DFT results

HSE06 gives AcCdPO (R-3m, no. 166) a calculated minimum vertical gap between the valence and conduction bands of 1.94 eV.

r²SCAN gives Ca2Pd2Pt2P3 (I-4m2, no. 119) a mass density of 8.02 g cm⁻³, an E_hull (compound itself excluded from the hull) of -13 meV per atom, an energy of cohesion of 4.83 eV atom⁻¹ and a N(E_F) of 0.34 per eV per atom.

r²SCAN gives GdSiBO5 (P21/c, no. 14) a largest local moment of 6.85 μB.

r²SCAN+rVV10 gives SnGe2Te3 (P3m1) a shear modulus of 16 GPa and a Young's modulus of 41 GPa.

the Bethe-Salpeter equation for an X-ray absorption spectrum (on r²SCAN's bands) gives NF3 (R3m) a F K-edge XANES first-peak cross section (BSE) of 4.80 Mb.

r²SCAN+rVV10 predicts that YAsO3 (Pna21, no. 33) has a mass density of 5.17 g cm⁻³ and an energy of cohesion of 5.76 eV atom⁻¹.

r²SCAN predicts that ScZrVB6 (P-6m2, no. 187) has a K_0 of 225 GPa.

PBE0 gives NaAlSi6O(CN2)4N6 (P21) a calculated minimum vertical gap between the valence and conduction bands of 6.55 eV, a mass density of 2.20 g cm⁻³ and an E_hull (compound itself excluded from the hull) of 67 meV per atom.

Boltzmann equation in r²SCAN predicts that KCaVO4 (P21/c, no. 14) (temperature: 300) has a mean fractional phonon linewidth at T = 300 K from r²SCAN Boltzmann transport calculations of 30.02 %.

r²SCAN gives MoO3 (I23, no. 197) a calculated bandgap energy of 1.9 eV. In the lab, MoO3 (Pnma) shows an optical gap of 3.1 eV (commercial sample, approximate, optical absorption edge).

r²SCAN gives AgZn7Al4 (P-3m1, no. 164) a formation energy from the elements of 0.0 eV atom⁻¹.

the bands' velocities (r²SCAN, with PBEsol's spin-orbit correction) predicts that Ta2Mo4C3N3 (Pmm2) (spin-orbit: if heavy) has a plasma frequency ω_p (r²SCAN, with any spin-orbit correction) of 2.78 eV.

r²SCAN gives NaPaRu8P24 (Pm-3, no. 200) a volume of 15 A^3/atom.

r²SCAN gives the (100) face of Sb3AsO6 (P21, no. 4) a specific surface energy of 0.2 J/m2.

ensemble Monte Carlo (on r²SCAN's valleys corrected by HSE06) predicts that Cd2GaAsS2 (Pmn21) (bands: hse06, direction: fastest, kelvin: 300, field: 100, length: 50) has a peak electron drift velocity of 2.08 10⁷ cm/s, an E-field to attain 90% of max. electron velocity of 20 kV/cm, a field strength at which the electron drift velocity v_d peaks of 28 kV/cm, a percentage fall in electron velocity from its maximum on doubling the field of 31 %, an electron drift velocity v_d at E = 100 kV/cm of 0.99 10⁷ cm/s and an ensemble-averaged electron energy at a field strength of 100 kV/cm of 1.089 eV.

r²SCAN+rVV10 gives Bi2O3 (Pbca, no. 61) a net magnetic moment μ of 0.0 μ_B/atom.